Simulation summary

- CdIn₂S₂Se₂ (F4̄3m, No. 216): r²SCAN+rVV10 volumetric mass density 5.43 g/cc, energy relative to competing phases 16 meV per atom, cohesive energy of the solid 3.35 eV atom⁻¹